First-principles data

hexagonal Sc4CuC2S in P-6m2 by r2SCAN → mean Bader charge (Sc) 1.70 e, mean Bader charge (Cu) -1.01 e, mean Bader charge (C) -2.20 e, mean Bader charge (S) -1.40 e
tetragonal Y2IrAl8 in P4/mmm by r2SCAN → mean Bader charge (Y) 1.30 e, mean Bader charge (Ir) -5.16 e, mean Bader charge (Al) 0.32 e
TiNi6Zn3 in P21/m by r2SCAN → mean Bader charge (Ti) 1.40 e, mean Bader charge (Ni) -0.35 e, mean Bader charge (Zn) 0.23 e
orthorhombic FeCo3 in Imma by r2SCAN → mean Bader charge (Fe) 0.27 e, mean Bader charge (Co) -0.09 e
monoclinic MgZr2TaN4 in P2/m by r2SCAN → mean Bader charge (Mg) 1.73 e, mean Bader charge (Zr) 2.02 e, mean Bader charge (Ta) 2.16 e, mean Bader charge (N) -1.98 e
SrMg2Bi2 in I4/mmm by r²SCAN+rVV10 → mean Bader charge (Sr) 1.47 e, mean Bader charge (Mg) 1.50 e, mean Bader charge (Bi) -2.24 e
tetragonal Y5BS4 in I4/m by r2SCAN → mean Bader charge (Y) 1.76 e, mean Bader charge (B) -2.41 e, mean Bader charge (S) -1.60 e
monoclinic KGdP4O12 in C2/c by r2SCAN → mean Bader charge (K) 0.91 e, mean Bader charge (Gd) 2.36 e, mean Bader charge (P) 3.88 e, mean Bader charge (O) -1.56 e
tetragonal Y2Sc4Si3O2 in I4/mmm by r2SCAN → mean Bader charge (Y) 1.70 e, mean Bader charge (Sc) 1.57 e, mean Bader charge (Si) -2.25 e, mean Bader charge (O) -1.48 e
tetragonal Ca2Pt7AlP3 in I-4m2 by r2SCAN → mean Bader charge (Ca) 1.44 e, mean Bader charge (Pt) -0.66 e, mean Bader charge (Al) 2.09 e, mean Bader charge (P) -0.13 e
Tc3Se4Cl in P-1 by r²SCAN+rVV10 → mean Bader charge (Tc) 0.71 e, mean Bader charge (Se) -0.40 e, mean Bader charge (Cl) -0.54 e
B20 FeGe in P213 by r2SCAN → mean Bader charge (Fe) 0.21 e, mean Bader charge (Ge) -0.21 e
rhombohedral Li2FeRh3O8 in R-3m by r²SCAN+U → mean Bader charge (Li) 0.91 e, mean Bader charge (Fe) 1.88 e, mean Bader charge (Rh) 1.53 e, mean Bader charge (O) -1.04 e
FrMo(SO4)2 in P-3 by r²SCAN+U → mean Bader charge (Fr) 0.95 e, mean Bader charge (Mo) 2.15 e, mean Bader charge (S) 4.10 e, mean Bader charge (O) -1.41 e
orthorhombic Sr4InAl3 in Pmm2 by r2SCAN → mean Bader charge (Sr) 1.30 e, mean Bader charge (In) -1.72 e, mean Bader charge (Al) -1.16 e
monoclinic Sr3NiGa3 in C2/m by r2SCAN → mean Bader charge (Sr) 1.28 e, mean Bader charge (Ni) -0.86 e, mean Bader charge (Ga) -1.00 e